Computed values

monoclinic Cd4 S4 Se1 Zn1 (Cm, monoclinic), [010] axis strained uniaxially by +2.4%
functional: BLYP
strain energy per atom: 2.340 meV per atom
stress along the uniaxial loading direction (positive for tension): 1.169 GPa

monoclinic silver (Ag) (C2/m, monoclinic), +1.2% (001) biaxial strain
functional: EAM (force field)
strain energy per atom: 1.089 meV per atom
mean in-plane stress σ_∥ (positive = tensile): 0.819 GPa

orthorhombic C4 Nb1 W3 (Imm2, orthorhombic), +3% equibiaxial strain in (100), other strain components zero
functional: MACE-MPA-0 (machine-learned potential)
strain energy per atom: 58.43 meV per atom
mean in-plane stress σ_∥ (positive = tensile): 27.28 GPa

cubic ordered Hf0.75Ti0.25N (Pm-3m, cubic), +3% (001) biaxial strain
functional: r2SCAN meta-GGA
remark: doubtful
strain energy per atom: 35.12 meV per atom

rhombohedral ordered Mg0.5Zn0.5O (R-3m, rhombohedral), +1.5% (0001) biaxial strain
functional: DFT (PBE)
strain energy per atom: 4.082 meV per atom
mean in-plane stress σ_∥ (positive = tensile): 4.810 GPa

cubic Ge2 In6 O9 Pt1 (Fm-3m, cubic), +1.5% equibiaxial strain in (001), other strain components zero
functional: SevenNet-l3i5 (machine-learned potential)
strain energy per atom: 5.033 meV per atom
mean in-plane stress σ_∥ (positive = tensile): 3.498 GPa

tetragonal Rh1 Ti1 (P4/mmm, tetragonal), +2.4% (001) biaxial strain
functional: DFT (PBE)
remark: doubtful
strain energy per atom: 6.887 meV per atom

trigonal ordered CdS0.5Se0.5 (P3m1, trigonal), +3% (11-20) biaxial strain
functional: MACE-MPA-0 (machine-learned potential)
strain energy per atom: 10.60 meV per atom
mean in-plane stress σ_∥ (positive = tensile): 2.034 GPa

GeSiO4 (Cmmm), -3% biaxial strain in the (001) plane
functional: rigid-ion Morse (force field)
strain energy per atom: 26.55 meV per atom
mean in-plane stress σ_∥ (positive = tensile): -16.93 GPa

monoclinic Co4 Mn3 P4 W1 (Pm, monoclinic), +0.75% (100) biaxial strain
functional: SevenNet-0 (machine-learned potential)
strain energy per atom: 0.755 meV per atom
mean in-plane stress σ_∥ (positive = tensile): 1.396 GPa

rhombohedral Al1 Ga1 O3 (R3c, rhombohedral), +0.75% (0001) biaxial strain
functional: PET-OMat-S+D3(BJ) (machine-learned potential)
strain energy per atom: 1.546 meV per atom
mean in-plane stress σ_∥ (positive = tensile): 3.588 GPa

Ta2IrCo5 (Amm2), -3.6% biaxial strain in the (010) plane
functional: MACE-MPA-0 (machine-learned potential)
strain energy per atom: 40.19 meV per atom
mean in-plane stress σ_∥ (positive = tensile): -13.36 GPa

triclinic Al2 In1 Sb3 (P1, triclinic), [001] axis strained uniaxially by +3%
functional: PET-OMAD-S (machine-learned potential)
strain energy per atom: 5.545 meV per atom
stress along the uniaxial loading direction (positive for tension): 1.935 GPa

CoCuAl2 (R3m), +3% biaxial strain in the (10-10) plane, other dimensions held
functional: MACE-MPA-0 (machine-learned potential)
strain energy per atom: 18.49 meV per atom
mean in-plane stress σ_∥ (positive = tensile): 6.753 GPa

monoclinic Nb1 O5 Ta1 (Cm, monoclinic), [100], [010] shear strain component = +6.75%
functional: r2SCAN meta-GGA
strain energy per atom: 4.690 meV per atom
σ_shear: 1.586 GPa

Ge1 S6 Ta1 V1, 2D sheet, +6% in-plane uniaxial strain perpendicular to the shortest lattice vector, other dimensions fixed
functional: DFT (PBE)
strain energy per atom: 24.42 meV per atom
uniaxial stress (tension positive): 3.524 N/m

AlBN2 (P3m1), +2.4% uniaxial strain along [0001], other dimensions held
functional: DFT (PBEsol)
strain energy per atom: 9.118 meV per atom
stress along the uniaxial loading direction (positive for tension): 14.72 GPa

cubic Cl6 Cs1 K1 Sn1 (F-43m, cubic), [001] axis strained uniaxially by -2.4%
functional: MS2
strain energy per atom: 0.786 meV per atom
stress along the uniaxial loading direction (positive for tension): -0.309 GPa

wurtzite cadmium sulfide, [11-20], [0001] shear strain component = +2.25%
functional: MACE-MPA-0+D3(BJ) (machine-learned potential)
strain energy per atom: 0.404 meV per atom
σ_shear: 0.229 GPa

tetragonal Hf1 O8 Ti1 Zr2 (P-42m, tetragonal), [001] axis strained uniaxially by -3%
functional: PET-OMAD-S (machine-learned potential)
strain energy per atom: 9.574 meV per atom
stress along the uniaxial loading direction (positive for tension): -9.822 GPa

rhombohedral Ba2 Cl1 P1 (R-3m, rhombohedral), [11-20] axis strained uniaxially by -0.8%
functional: revPBE+D3(BJ)
strain energy per atom: 0.284 meV per atom
stress along the uniaxial loading direction (positive for tension): -0.331 GPa

Ag3CuAl8 (C222), +0.8% biaxial strain in the (001) plane
functional: PET-OMAD-S (machine-learned potential)
strain energy per atom: 0.727 meV per atom
mean in-plane stress σ_∥ (positive = tensile): 0.860 GPa

monoclinic ordered CdSe0.375Te0.625 (Pm, monoclinic), [010] axis strained uniaxially by -2.4%
functional: r2SCAN meta-GGA
strain energy per atom: 2.702 meV per atom
stress along the uniaxial loading direction (positive for tension): -1.028 GPa

BaSrHf2O6 (Fm-3m), -2.4% biaxial strain in the (001) plane
functional: r2SCAN meta-GGA
remark: doubtful
strain energy per atom: 22.69 meV per atom

hexagonal ordered Si0.25Ge0.75 (P-6m2, hexagonal), [1-100] axis strained uniaxially by +1%
functional: AM05
strain energy per atom: 0.934 meV per atom
stress along the uniaxial loading direction (positive for tension): 1.354 GPa

orthorhombic Co1 K1 O2 (Cmme, orthorhombic), +1% (110) biaxial strain
functional: PET-OMat-S (machine-learned potential)
strain energy per atom: 1.305 meV per atom
mean in-plane stress σ_∥ (positive = tensile): 1.359 GPa

orthorhombic Al1 As1 Ni2 (Pmc21, orthorhombic), -3% (010) biaxial strain
functional: PET-OMat-S (machine-learned potential)
strain energy per atom: 14.22 meV per atom
mean in-plane stress σ_∥ (positive = tensile): -5.698 GPa

monoclinic O5 Sn1 W1 (Pm, monoclinic), [100] axis strained by +2.4%, remaining dimensions unchanged
functional: DFT (PBE)
strain energy per atom: 3.506 meV per atom
stress along the uniaxial loading direction (positive for tension): 3.015 GPa

trigonal ordered W0.5Mo0.5N (P-3m1, trigonal), +2.4% (10-10) biaxial strain
functional: MACE-MPA-0 (machine-learned potential)
strain energy per atom: 28.32 meV per atom
mean in-plane stress σ_∥ (positive = tensile): 18.20 GPa

tetragonal Al5 Cu2 Ni3 (P4/mmm, tetragonal), [110] axis strained uniaxially by +1.5%
functional: PET-OMat-S (machine-learned potential)
strain energy per atom: 1.389 meV per atom
stress along the uniaxial loading direction (positive for tension): 2.378 GPa

monoclinic La1 O7 Sc1 Si2 (C2, monoclinic), -2% (001) biaxial strain
functional: PET-MAD-S 1.6 (machine-learned potential)
strain energy per atom: 5.969 meV per atom
mean in-plane stress σ_∥ (positive = tensile): -3.772 GPa

BaSr3F8 (R-3m), +1% biaxial strain in the (0001) plane, other dimensions held
functional: DFT (PBEsol)
strain energy per atom: 1.017 meV per atom
mean in-plane stress σ_∥ (positive = tensile): 1.491 GPa